Computed values

DFT (PBEsol) gives a 2D form of MoO6W2 a mean distance to the nearest neighbour of 2.021 Å, a height between the outermost atoms of 2.446 Å, a lattice constant a of 2.804 Å, a lattice constant b of 14.57 Å and a mean distance from the O site to its 3 nearest neighbours of 2.028 Å.
DFT (PBEsol) predicts that Ag2ZnSnTe4 in I-42m (-4.5% uniaxial strain along [001], other dimensions held) has a mean distance to the nearest neighbour of 2.647 Å, a shortest distance from Ag to its first shell of neighbours of 2.671 Å and a longest distance from Ag to its first shell of neighbours of 2.671 Å.
DFT (PBEsol) predicts that Bi2Cd3 in Pn-3m (on the lattice of Cd3Sb2) has a mean distance to the nearest neighbour of 2.902 Å and a mean distance from the Bi site to its 6 nearest neighbours of 2.902 Å.
DFT (PBE) gives AlC2GeTa4 in P-6m2 (on the lattice of Zr4GeAlC2) a mean distance to the nearest neighbour of 2.455 Å and a mean distance from the Ta site to its 3 nearest neighbours of 2.258 Å.
DFT (r2SCAN) predicts that MnO3Sn in R-3 (on the lattice of MnGeO3) has a mean distance to the nearest neighbour of 1.971 Å and a mean distance from the Sn site to its 6 nearest neighbours of 2.015 Å.
DFT (r2SCAN) predicts that HfNbO6Sr2 in I4/m (-2.25% biaxial strain in the (100) plane, other dimensions held) has a mean distance to the nearest neighbour of 2.118 Å, a shortest distance from Hf to its first shell of neighbours of 2.021 Å and a longest distance from Hf to its first shell of neighbours of 2.048 Å.
DFT (PBEsol) gives CV in Fm-3m (on the lattice of TaC) a mean distance to the nearest neighbour of 2.222 Å and a mean distance from the V site to its 6 nearest neighbours of 2.222 Å.
DFT (PBE) gives S2WZr in Pmm2 (-3% uniaxial strain along [010], other dimensions held) a mean distance to the nearest neighbour of 2.499 Å, a shortest distance from S to its first shell of neighbours of 2.468 Å and a longest distance from S to its first shell of neighbours of 2.554 Å.
DFT (PBE) predicts that Cd3Pd in Pm-3m (on the lattice of PdAu3) has a mean distance to the nearest neighbour of 2.899 Å and a mean distance from the Cd site to its 12 nearest neighbours of 2.899 Å.
DFT (PBE) predicts that a 2D form of MoSSe (+3.6% uniaxial strain along a shortest lattice vector) has a mean distance to the nearest neighbour of 2.448 Å, a height between the outermost atoms of 3.203 Å, a shortest distance from Mo to its first shell of neighbours of 2.410 Å, a longest distance from Mo to its first shell of neighbours of 2.554 Å and a transverse strain in the plane of -0.905 %.
DFT (PBEsol) predicts that ScSbGe2Te2 in P4mm (+1% biaxial strain in the (001) plane, other dimensions held) has a mean distance to the nearest neighbour of 2.915 Å, a shortest distance from Ge to its first shell of neighbours of 2.795 Å and a longest distance from Ge to its first shell of neighbours of 2.959 Å.
DFT (PBE) predicts that Ga2MgSe4 in I-42m (on the lattice of MnGa2Se4) has a mean distance to the nearest neighbour of 2.475 Å and a mean distance from the Mg site to its 4 nearest neighbours of 2.579 Å.
PBE+D3(BJ) predicts that MoS4Ta in P-6m2 (+1% biaxial strain in the (0001) plane, other dimensions held) has a mean distance to the nearest neighbour of 2.441 Å, a shortest distance from Mo to its first shell of neighbours of 2.424 Å and a longest distance from Mo to its first shell of neighbours of 2.424 Å.
DFT (PBE) gives F2Pd in I41/amd (on the lattice of PdO2) a mean distance to the nearest neighbour of 2.009 Å and a mean distance from the F site to its 3 nearest neighbours of 2.247 Å.
DFT (PBE) gives Ge3Sn in P-4m2 (+2.4% uniaxial strain along [110], other dimensions held) a mean distance to the nearest neighbour of 2.588 Å, a shortest distance from Ge to its first shell of neighbours of 2.559 Å and a longest distance from Ge to its first shell of neighbours of 2.674 Å.
DFT (PBE) predicts that GeO4Si in C2 (+3% biaxial strain in the (010) plane, other dimensions held) has a mean distance to the nearest neighbour of 1.685 Å, a shortest distance from O to its first shell of neighbours of 1.624 Å and a longest distance from O to its first shell of neighbours of 1.775 Å.
DFT (PBE) gives AlCu in R-3m (on the lattice of PtCu) a mean distance to the nearest neighbour of 2.678 Å and a mean distance from the Al site to its 12 nearest neighbours of 2.706 Å.
DFT (PBEsol) gives AsCoMn in P4/nmm (+2% biaxial strain in the (001) plane, other dimensions held) a mean distance to the nearest neighbour of 2.389 Å, a shortest distance from Co to its first shell of neighbours of 2.362 Å and a longest distance from Co to its first shell of neighbours of 2.678 Å.
r2SCAN+D3(BJ) gives GaIn3Se2Te2 in P3m1 (+2% uniaxial strain along [1-100], other dimensions held) a mean distance to the nearest neighbour of 2.684 Å, a shortest distance from In to its first shell of neighbours of 2.607 Å and a longest distance from In to its first shell of neighbours of 2.814 Å.
DFT (PBEsol) predicts that Co2Pd3Si10 in I4/mmm (on the lattice of Co2Ni3Si10) has a mean distance to the nearest neighbour of 2.287 Å and a mean distance from the Pd site to its 8 nearest neighbours of 2.362 Å.
DFT (PBE) gives BiCuS2 in I-42d (on the lattice of CuInS2) a mean distance to the nearest neighbour of 2.334 Å and a mean distance from the Bi site to its 4 nearest neighbours of 2.655 Å.
DFT (PBEsol) gives CoCrO4Pt2 in C2/m (+1.5% biaxial strain in the (001) plane, other dimensions held) a mean distance to the nearest neighbour of 1.954 Å, a shortest distance from O to its first shell of neighbours of 1.926 Å and a longest distance from O to its first shell of neighbours of 2.026 Å.
rev-vdW-DF2 gives PdTe2 in P-3m1 (on the lattice of NiTe2) a mean distance to the nearest neighbour of 2.676 Å and a mean distance from the Pd site to its 6 nearest neighbours of 2.676 Å.
DFT (PBEsol) gives CGe3Si3Sn in Cm (+1.5% biaxial strain in the (010) plane, other dimensions held) a mean distance to the nearest neighbour of 2.216 Å, a shortest distance from Si to its first shell of neighbours of 1.923 Å and a longest distance from Si to its first shell of neighbours of 2.636 Å.
DFT (r2SCAN) gives N8SiTi5 in F-43m (on the lattice of Ge5SiN8) a mean distance to the nearest neighbour of 1.858 Å and a mean distance from the Ti site to its first shell of neighbours of 1.990 Å.
DFT (PBEsol) predicts that Mg2O3Zn in P-3m1 (-2.4% biaxial strain in the (0001) plane, other dimensions held) has a mean distance to the nearest neighbour of 2.071 Å, a shortest distance from Zn to its first shell of neighbours of 2.109 Å and a longest distance from Zn to its first shell of neighbours of 2.109 Å.
DFT (PBEsol) predicts that AlAs6Ga7P2 in R3 (+2.4% biaxial strain in the (0001) plane, other dimensions held) has a mean distance to the nearest neighbour of 2.417 Å, a shortest distance from As to its first shell of neighbours of 2.440 Å and a longest distance from As to its first shell of neighbours of 2.556 Å.
DFT (PBE) gives As2W in C2/m (+3% uniaxial strain along [100], other dimensions held) a mean distance to the nearest neighbour of 2.608 Å, a shortest distance from As to its first shell of neighbours of 2.547 Å and a longest distance from As to its first shell of neighbours of 3.029 Å.
DFT (r2SCAN) predicts that a 2D form of MoO3 (-2% biaxial strain in its plane) (remark: doubtful) has a mean distance to the nearest neighbour of 1.754 Å.
DFT (PBEsol) predicts that Cu2GaO4Sc in P-3m1 (on the lattice of Cu2GaAlO4) has a mean distance to the nearest neighbour of 1.836 Å and a mean distance from the Sc site to its 6 nearest neighbours of 2.013 Å.
DFT (PBEsol) gives MgSi2 in R-3m (+1.6% uniaxial strain along [0001], other dimensions held) a mean distance to the nearest neighbour of 2.541 Å, a shortest distance from Si to its first shell of neighbours of 2.377 Å and a longest distance from Si to its first shell of neighbours of 2.377 Å.
DFT (PBE) predicts that rock-salt BrNa (+1.5% biaxial strain in the (111) plane, other dimensions held) has a mean distance to the nearest neighbour of 3.041 Å, a shortest distance from Na to its first shell of neighbours of 3.041 Å and a longest distance from Na to its first shell of neighbours of 3.041 Å.